Crystal & Symmetry & Case & Functional & Median mean free path of heat carriers [nm] & Median heat-carrier speed [km/s] & Thermal-conductivity-weighted median phonon lifetime [ps] \\
\hline
SnIrMnTi & F$\bar{4}$3m & 300 K & r2SCAN & 25 & 2.4 & 9.0 \\
MgHgS2 & R3m & at 300 K & r2SCAN & 13 & 2.8 & 4.2 \\